First-principles data

In the lab, CaMnO3 (perovskite, Pnma) shows a = 7.465 Å (pseudocubic doubled cell, 90% of Mn is Mn4+, on the paper's own axes). With r2SCAN meta-GGA, we obtain for orthorhombic perovskite calcium manganate (spin-polarized, FM) a unit cell dimension a of 5.293 Å, a unit cell dimension b of 7.446 Å, a c-axis lattice parameter of 5.256 Å, a ρ of 4.586 g/cm³ and a mean nearest-neighbor separation of 1.985 Å.